{"compound": "distorted form of the adsorbate-free c-TaN(100) surface", "system": "surface Ta atom (bonded to 5 N and H, and to C of the adsorbate; 0.6 Å below the adsorbate-free surface's top heavy atom; one of 2 alike) beside intact adsorbed AlEt3, adsorbed at a surface density of 0.65 × 10¹⁴ per cm²", "method": "r2SCAN ΔSCF on r2SCAN+rVV10 geometries", "remark": "its lab check passed, but had no case like this; the thin slab distorts; the surface is metastable, as it has a lower form; the slab is probably too thin, so it may be 0.4 eV off", "Ta 4f7/2 binding energy shift relative to the substrate peak [eV]": -0.15, "ΔBE_initial(Ta 4f7/2) vs. substrate peak [eV]": -0.25, "screening component of the substrate-referenced tantalum 4f7/2 binding-energy shift [eV]": 0.10}